Calculated properties

Formula & Symmetry & Case & Method & Result \\
\hline
cubic YAgCs2Cl6 & Fm-3m, #225 & (001) biaxial strain, ε = -2% & SevenNet-l3i5 (machine-learned potential) & E(ε) − E(0) 2.713 meV atom⁻¹; mean in-plane stress σ_∥ (positive = tensile) -0.737 GPa \\
orthorhombic KH2OCl & Cmcm, #63 & - & MACE-MPA-0+D3(BJ) (machine-learned potential) & volume per atom 18 Å^3/atom \\